DFT results

1. CdSnO<sub>2</sub> [#99]: DFT-LDA electron effective mass 0.32 m_e
2. 4H-ZnS [#186], +1.5% biaxial strain parallel to (0001), zero out-of-plane strain: DFT-LDA electron effective mass 0.17 m_e [experiment: unstrained ZnS (phase not stated): electron mass = 0.28 m_e (at Γ)]
3. WMoS4, sheet, +0.75% uniaxial strain along a shortest lattice vector: GGA-PBE electron effective mass 0.39 m_e
4. Ba<sub>2</sub>ScNbO<sub>6</sub> [#38]: GGA-PBEsol (remark: doubtful) electron effective mass 1.08 m_e
5. ScGa<sub>2</sub>AlO<sub>6</sub> [#8], (100) biaxial strain, ε = -1.5%: GGA-PBE electron effective mass 0.34 m_e
6. Zn<sub>3</sub>TeO<sub>6</sub> [#146]: GGA-PBEsol electron effective mass 0.22 m_e
7. Sc<sub>2</sub>Ge<sub>2</sub>Se<sub>5</sub> [#164]: DFT-LDA electron effective mass 0.22 m_e
8. ordered WS<sub>1.5</sub>Se<sub>0.5</sub>, nanosheet: DFT-LDA (remark: doubtful) electron effective mass 0.43 m_e
9. ordered GaP<sub>0.25</sub>As<sub>0.75</sub> [#8]: PBE+D3(BJ) electron effective mass 0.05 m_e [experiment: GaP0.25As0.75 (alloy, F-43m): electron mass = 0.15 m_e (5.7e+18 carriers per cm³, 300 K, n-type, reflectivity and Faraday rotation)]
10. Al2InGaO6 [R3], at 6 GPa: BLYP+D3 electron effective mass 0.29 m_e
11. ordered Sn<sub>0.25</sub>Si<sub>0.75</sub>O<sub>2</sub> [#143]: RPBE electron effective mass 1.05 m_e
12. Al<sub>2</sub>ScInN<sub>4</sub> [#119]: GGA-PBE (remark: doubtful) electron effective mass 0.31 m_e
13. NaBiTi<sub>2</sub>O<sub>6</sub> [#99]: GGA-PBE (remark: doubtful: it relaxed to a cell whose proportions differ from the given one's by over 8%) electron effective mass 1.05 m_e
14. Cd<sub>3</sub>Hg<sub>2</sub>S<sub>4</sub>Se [#160]: r²SCAN electron effective mass 0.06 m_e
15. BaSnP2O8 [C2/m], +2.4% uniaxial strain along [001]: r²SCAN+D3(BJ)-ATM electron effective mass 0.62 m_e
16. Hf3TiS8, sheet, on the lattice of Hf3TiSe8: GGA-PBEsol electron effective mass 0.60 m_e